{"formula": "Au5Ag6In3", "sg": "P3m1", "xc": "PBEsol", "single-crystal elastic constant C33 [GPa]": 166.3, "single-crystal elastic constant C44 [GPa]": 32.51, "ν (Hill average)": 0.382}
{"formula": "CaAg4Zn2", "sg": "I4/mmm", "xc": "r2SCAN", "volume per atom [Å3/atom]": 18.3}
{"formula": "zircon (ZrSiO4)", "case": "cadmium substitutional on zirconium (Cd_{Zr}), sublattice concentration 1/6", "xc": "r2SCAN", "ΔE_sub [eV]": 12.39}
{"formula": "Zn4SiGe3O12", "sg": "R3", "xc": "PBEsol", "v_L (polycrystal) [km/s]": 7.676, "transverse elastic wave velocity in the polycrystal [km/s]": 4.252, "Debye temperature from elastic constants [K]": 671.4}
{"formula": "LaCuAs", "sg": "Cmcm", "xc": "r2SCAN", "average DOS within approximately ±0.4 eV of the Fermi level [states/eV per atom]": 0.587}
{"formula": "Pt3TiTeSe7", "sg": "Cm", "xc": "HSE06+D3(BJ)", "calculated band gap [eV]": 0.00}
{"formula": "Zr6IrSb2", "sg": "P-62m", "xc": "TM", "average DOS within approximately ±0.4 eV of the Fermi level [states/eV per atom]": 0.776}
{"formula": "Ba2As", "sg": "Pnma", "case": "tin substitutional on arsenic (Sn_{As}), sublattice concentration 1/8", "xc": "HISS", "average DOS within approximately ±0.4 eV of the Fermi level [states/eV per atom]": 0.602}